Within harmonic transition-state theory on r2SCAN+rVV10//rev-vdW-DF2, the elementary step N2* → 2N* on Rh(111) with an O precoverage of 9.9 × 10¹⁴ atoms/cm² (cell cross-section 1.01 nm^2) (remark: the same calculation in rev-vdW-DF2 missed its lab check on clean surfaces' barriers; the barrier may be too high, as the path starts above the reactants' lowest state; the layer rearranges into a higher form than its reference, and a lower one may exist; the search may have missed a lower arrangement of the layer; the slab's lower magnetic state isn't used) is found to have a log10 of the forward rate constant in s⁻¹ at 200 °C of -29.5, a log10 of the forward rate constant in s⁻¹ at 300 °C of -22.8, a log10 of the forward rate constant in s⁻¹ at 400 °C of -18.0 and a decadic logarithm of the reactive sticking coefficient at 300 °C in the absence of blocking by the layer of -34.6.
Within HSE06, O-for-N substitution in the TiN(001)/a-Al2O3/TiN(001) stack (electrode termination layer at interface 1, bonded to 1 Al and 5 Ti atoms, sheet density 8.6×10¹³/cm²) (remark: one site in one model; includes a wider rearrangement of the stack; only its sign was checked against measurements) is found to have a change in n-type Schottky barrier height, ΔSBH_n (positive with rising EWF) of -0.06 eV.
Within CCSD(T)//ωB97X-D3(BJ), the EI fragmentation RuF2(NH2) + e⁻ → [NH2]⁺ + RuF2 + 2e⁻ (gas phase) (remark: not checked against measurements; a ground state's spin is unsure) is found to have a thermochemical threshold at 0 K of 13.18 eV.
A C atom (bonded to H, C and S, and to Si of the surface; one of 2 alike) of intact adsorbed thiophene on bare Si(100), with buckled dimers (p(2×2)) (coverage 0.85 per nm²) was studied in r2SCAN ΔSCF on r2SCAN+rVV10 geometries (remark: not checked against measurements), where its core-level C 1s binding-energy shift (relative to C bonded to H, C and S in gaseous thiophene) equals -1.09 eV, its initial-state part of the C 1s shift (relative to C bonded to H, C and S in gaseous thiophene) equals 1.12 eV and its final-state (screening) part of the C 1s shift (relative to C bonded to H, C and S in gaseous thiophene) equals -2.21 eV.
the (111)-plane intrinsic stacking fault in a random Ga0.667In0.333As solid solution with the zinc blende structure (no solute redistribution) was studied in PBEsol on r2SCAN geometries (remark: the same calculation in r2SCAN missed its lab check), where its specific fault energy equals 38.5 mJ/m².
Within r2SCAN+rVV10, the etch step *TiCl + HCl(g) → *TiCl-Cl + H (on 1 O) (HCl splitting its H-Cl bond; once the site has reacted with 1 HCl) on bare anatase TiO2(101) (1.16 nm^2 surface supercell) is found to have a ZPE correction to E_ads before reaction of 0.05 eV.
An In atom (bonded to 6 O; 2.21 Å from the defect) at an O vacancy (charge +2; the missing O was bonded to 2 In, 1 Ga and 1 Zn; nearest metals Zn at 2.0 Å, In at 2.2 Å, Ga at 2.3 Å, In at 2.6 Å and Zn at 3.1 Å) in amorphous In-Ga-Zn-O (In:Ga:Zn = 4:2:3) was studied in HSE06 on r2SCAN geometries (remark: such values missed their lab check, which had only other elements; a learned potential made the glass), where its indium-115 quadrupolar coupling C_Q equals -276 MHz.
the formation of IrF5 and HF from IrF6 and a free H atom via gas-phase abstraction was studied in ωB97X-D3(BJ), where its distance between the newly bonded H and F atoms in the second product equals 0.93 angstrom and its Mayer bond order of the second product's new hydrogen–fluorine bond equals 0.97.
Within transition-state theory on HSE06-D3(BJ)//r2SCAN+rVV10, the reaction Mo(CO)6 → Mo(CO)5* + CO at a full inhibitor layer of pyridine (bound by pyridine → pyridine*; 0.9 per nm²) on amorphous Al2O3 with 7.2 OH per 100 Å² of surface (10 Pa gas pressure, 1.11 nm² cell) (remark: not checked against measurements; one patch of a glass that a learned potential made; the slab has a lower form; with estimated vibrations) is found to have a log10 of the net rate per site in s⁻¹ at 150 °C, for this reaction in the absence of competing ones of -3.1, a log10 of the net rate per site in s⁻¹ at 250 °C, for this reaction in the absence of competing ones of -2.6 and a log10 of the net rate per site in s⁻¹ at 350 °C, for this reaction in the absence of competing ones of -2.2.
Al(N(CH3)2)3 adsorbed on Al/Sc-terminated Al3Sc(111) was studied in r2SCAN+rVV10//rev-vdW-DF2 (remark: the same calculation in rev-vdW-DF2 missed its lab check on binding energies), where its harmonic Gibbs free energy of adsorption at 10 Pa and 200 °C equals -0.68 eV, its harmonic Gibbs free energy of adsorption at 10 Pa and 300 °C equals -0.38 eV and its harmonic Gibbs free energy of adsorption at 10 Pa and 400 °C equals -0.09 eV.
Randomly distributed H_N substitutional defects in TaN in Fm-3m (c = 2.9/100 per lattice site, or 6% relative to N sites only) was studied in LDA on PBEsol geometries (remark: the perfect host distorts too), where its N(E_F) equals 0.31 states/(eV atom).
Within ωB97X-D3(BJ), gaseous GeClBr2⁺ (singlet, cation of: dibromochlorogermyl radical) is found to have an ω_harm (mode 1 of 6, numbered by increasing wavenumber) of 99 cm^-1, an ω_harm (mode 2 of 6, numbered by increasing wavenumber) of 127 cm^-1, an ω_harm (mode 3 of 6, numbered by increasing wavenumber) of 133 cm^-1, an ω_harm (mode 4 of 6, numbered by increasing wavenumber) of 306 cm^-1, an ω_harm (mode 5 of 6, numbered by increasing wavenumber) of 430 cm^-1 and an ω_harm (mode 6 of 6, numbered by increasing wavenumber) of 533 cm^-1.